DFT results

diindium pentatelluride(II), interstitial P atom by r²SCAN+rVV10, against HSE06's band edges → defect's donor level, below the conduction-band bottom 0.71 eV, defect's acceptor level, above the valence-band top 0.65 eV, defect's deepest level, from the nearer band edge 0.65 eV
rhombohedral Ge₅Te₆ in R-3m by r²SCAN+D4 (remark: with most of the surface rearranged) → elongation of the equilibrium shape 1, flatness of the equilibrium shape 1.92, share of the equilibrium shape on its main form of face 55 %, mean surface energy of the equilibrium shape 0.22 J/m², formation energy of a 5 nm particle 0.030 eV per atom